Simulation summary

r²SCAN predicts that orthorhombic Mg$_{2}$Pb$_{2}$ZnSe$_{5}$ (Imm2, No. 44) has a V/N of 30.2 Å³ per atom.

r²SCAN gives orthorhombic ordered Ru$_{2}$Si$_{1.5}$Ge$_{1.5}$ (C222, No. 21) a V/N of 14.5 Å³ per atom.

r²SCAN predicts that monoclinic TaTi$_{3}$P$_{4}$ (C2, No. 5) (pressure: 16 GPa) has a density of electronic states g(E) within roughly 0.2 eV on either side of the Fermi level of 0.805 states/eV per atom.

EAM (force field) predicts that Pt2NiAgCo8 (P2/m) has a V/N of 12.1 Å³ per atom.

MS2 gives Bi4As2Te3 (P-3m1) (remark: doubtful: it includes the strain energy of another functional's geometry) a formation enthalpy of -0.10 eV per atom.

LDA gives monoclinic CoI$_{3}$ (C2/m, No. 12) (under uniaxial strain of +1.6% in the [010] direction, other dimensions fixed) a hole effective mass m$_{h}$* harmonically averaged over directions of 1.332 m0, an elastic strain energy of 1.712 meV atom⁻¹ and a uniaxial tensile stress (negative in compression) of 1.200 GPa.

r²SCAN gives orthorhombic In$_{2}$GaP$_{2}$As (Immm, No. 71) (pressure: 15 GPa) a density of electronic states g(E) within roughly 0.2 eV on either side of the Fermi level of 0.426 states/eV per atom.

PBEsol predicts that rhombohedral CaHfCl$_{6}$ (R$\bar{3}$, No. 148) has a formation enthalpy of -2.08 eV per atom.